Simulation summary

r²SCAN run on LiMgH₃ (lithium magnesium hydride) (R3c, no. 161) finished: G = 35 GPa, tensile modulus = 83 GPa
r²SCAN run on Sr3V2O8 (R-3m) finished: G = 39 GPa, tensile modulus = 102 GPa
r²SCAN run on CuMgVO₄ (copper magnesium vanadium oxide) (Cmcm, no. 63) finished: G = 54 GPa, tensile modulus = 142 GPa
r²SCAN run on La2CoSb4 (P-4m2) finished: G = 33 GPa, tensile modulus = 84 GPa
r²SCAN+rVV10 run on InAsSe (Pbam) finished: G = 14 GPa, tensile modulus = 35 GPa
r²SCAN run on Bi₆CoO₁₂ (bismuth cobalt oxide) (P1̄, no. 2) finished: G = 34 GPa, tensile modulus = 88 GPa
r²SCAN run on La-Ni-Ga compound La₃Ni₂Ga₃ (Cmcm, no. 63) finished: G = 17 GPa, tensile modulus = 46 GPa
r²SCAN+rVV10 run on Ag₂InAlTe₄ (silver indium aluminum telluride) (I4̄, no. 82) finished: G = 15 GPa, tensile modulus = 41 GPa
r²SCAN run on beta1-AlCu₃ finished: G = 43 GPa
r²SCAN+rVV10 run on Ag2SiTe2Se (Cmc21) finished: G = 13 GPa, tensile modulus = 36 GPa
r²SCAN+rVV10 run on Ta3Te2 (I4/mmm) finished: G = 33 GPa, tensile modulus = 86 GPa
r²SCAN+rVV10 run on InSbSe2 (R-3m) finished: G = 25 GPa, tensile modulus = 63 GPa
r²SCAN+D4 run on MoSeS (P-3m1) finished: G = 28 GPa, tensile modulus = 70 GPa
r²SCAN run on Ba-Cu-Ga compound BaCu₂Ga (R3̄m, no. 166) finished: G = 23 GPa, tensile modulus = 60 GPa
r²SCAN+rVV10 run on Sc₃CrC₄ (scandium chromium carbide) (Immm, no. 71) finished: G = 137 GPa, tensile modulus = 327 GPa
r²SCAN+rVV10 run on Zr₃WN₆ (zirconium tungsten nitride) (Ia3̄, no. 206) finished: G = 121 GPa, tensile modulus = 311 GPa
r²SCAN+rVV10 run on TiTa2Se4 (C2/m) finished: G = 57 GPa, tensile modulus = 143 GPa
r²SCAN run on Ba₄Zr₃O₁₀ (barium zirconium oxide) (I4/mmm, no. 139) finished: G = 77 GPa, tensile modulus = 195 GPa
r²SCAN run on Hf₂Ge (hafnium germanide) (I4/mcm, no. 140) finished: G = 102 GPa, tensile modulus = 247 GPa
r²SCAN run on Mn-Co-Ga compound Mn₃Co₃Ga₂ (Pmmm, no. 47) finished: G = 58 GPa, tensile modulus = 146 GPa
r²SCAN+rVV10 run on Nb₃SBr₆Cl (P3m1, no. 156) finished: G = 20 GPa, tensile modulus = 51 GPa
r²SCAN run on Na₂Ga₂Ge (sodium gallium germanide) (Cmcm, no. 63) finished: G = 18 GPa, tensile modulus = 46 GPa
r²SCAN+rVV10 run on NiPdSi₂ (nickel palladium silicide) (Pmc2₁, no. 26) finished: G = 79 GPa, tensile modulus = 206 GPa
r²SCAN run on Au-Zn-Al compound Au₂ZnAl₂ (P3̄m1, no. 164) finished: G = 31 GPa, tensile modulus = 85 GPa
r²SCAN+rVV10 run on ZnInON (Pca21) finished: G = 46 GPa, tensile modulus = 124 GPa
r²SCAN run on CdCu₂GeSeS₃ (Cm, no. 8) finished: G = 28 GPa, tensile modulus = 75 GPa
r²SCAN+rVV10 run on NaNd₃Te₄ (sodium neodymium telluride) (P6₃/mmc, no. 194) finished: G = 14 GPa, tensile modulus = 39 GPa
r²SCAN+U run on CsMgVF₆ (cesium magnesium vanadium fluoride) (Imma, no. 74) finished: G = 35 GPa, tensile modulus = 88 GPa
r²SCAN+rVV10 run on Sc-Pt compound Sc₃Pt₂ (P4/mbm, no. 127) finished: G = 26 GPa, tensile modulus = 73 GPa
r²SCAN+rVV10 run on InTeBr (P2₁/c, no. 14) finished: G = 9 GPa, tensile modulus = 23 GPa
r²SCAN run on Ti-Zn-Al compound Ti₄Zn₃Al (Pmmm, no. 47) finished: G = 68 GPa, tensile modulus = 170 GPa
r²SCAN run on alpha-quartz GeO₂ finished: G = 27 GPa, tensile modulus = 67 GPa [measured: GeO2 (amorphous): Young's modulus = 43.1 GPa; GeO2 (amorphous, vitreous): shear modulus = 18.1 GPa (298 K)]